Simulation summary

Crystal & Symmetry & Case & Method & Computed band gap [eV] & experimental value \\
\hline
cubic InP & F-43m & -0.75% equibiaxial strain in (111) & HSE06@PBE & 1.38 & unstrained InP (F-43m): band gap 1.34 eV (298 K) \\
CHfN3Si3 & P4mm & - & r²SCAN & 0.00 & - \\
B20 CoSi & - & at 3 GPa & HSEsol & 0.00 & - \\
zinc-blende GaAs & F-43m & at 8 GPa & GGA-PBEsol & 1.13 & GaAs (zincblende, F-43m) at ambient pressure: band gap 1.43 eV \\